Within LAK, HfZr2SnO8 [Amm2, no. 38] (remark: doubtful: it includes the strain energy of another functional's geometry) is found to have an E_f of -3.32 eV per atom.
lutetium tantalate (LuTaO4) [P21/c, no. 14] was studied in PBE, where its theoretical density equals 9.216 g/cm3, its average nearest-neighbour interatomic distance equals 2.000 angstrom, its lattice parameter a equals 7.600 angstrom, its unit-cell parameter b equals 5.304 angstrom, its lattice constant c equals 7.596 angstrom and its β (conventional cell) equals 98.75 degrees. When LuTaO4 (phase not stated) is measured, the density is 9.75 g/cm³.
Within PBE, MgSc2C2 [P-6m2] (+1% biaxial strain in the (0001) plane) (remark: without LO-TO splitting) is found to have a maximum zone-center phonon frequency (no LO-TO splitting) of 579 cm-1.
Ta3SnTe6 [P63/mcm, no. 193] was studied in MACE-MPA-0 (machine-learned potential) (remark: without LO-TO splitting), where its maximum zone-center phonon frequency (no LO-TO splitting) equals 194 cm-1.
Within PBEsol, AuAg2Cd [Fm-3m] is found to have a lowest optical-branch frequency at the BZ center (negative for an imaginary mode) of 100.1 cm-1.
NbGe3O8 [R-3m, no. 166] (at 2.5 GPa) was studied in SevenNet-0 (machine-learned potential), where its volume equals 9.9 Å^3/atom.
L12 Ni3Pt [Pm-3m] was studied in rSCAN, where its net spin moment equals 0.69 μB/atom. Experimentally, it has a saturation moment per atom of 0.38 μB (Cu3Au type (L1_2), ordered, annealed, ordered; extrapolated to 0 K).
InBP2 [P-4m2] was studied in PBE, where its lowest optical-branch frequency at the BZ center (negative for an imaginary mode) equals 115.6 cm-1.
Fe [Fm-3m] (+4.5% biaxial strain in the (110) plane, other dimensions held) was studied in PBEsol, where its avg. Fermi velocity vF equals 3.404 10⁵ m/s, its spin polarization near the Fermi level equals 22.93 % and its max. atomic spin moment ms equals 1.189 Bohr magnetons. Experimentally, unstrained Fe (γ (fcc), Fm-3m) has an ordered moment of 0.7 μB (for Fe, approximate, metastable γ-Fe at low temperature).
Mg2SSe [P4/mmm] (+1.5% uniaxial strain along [110]) was studied in PBE, where its calculated direct band gap equals 2.131 eV.
Ba2LaTaO6 [R-3] was studied in r²SCAN, where its electron band mass equals 0.81 m_e.
Within revPBE, NiCuIn [P3m1, no. 156] is found to have a volume of 15.2 Å^3/atom.